First-principles data

[HSE06@PBE] ZrO2 (P42/nmc), (100) surface, 7.2 Å film: conduction band minimum below the vacuum level = 1.81 eV; vs experiment: ZrO2 (phase not stated): electron affinity 2.4 eV
[PBE+D3] InGaP2 (P3m1), (11-20) surface, 6.0 Å film: conduction band minimum below the vacuum level = 4.42 eV
[HSE06] ScCu3In2O6 (010) surface (#12), film 14.8 angstroms in thickness: conduction band minimum below the vacuum level = 3.06 eV
[r2SCAN+rVV10] Mo3S4SeTe (#8), two-dimensional (2D) nanosheet, layer number N = 1 (remark: doubtful): conduction band minimum below the vacuum level = 3.87 eV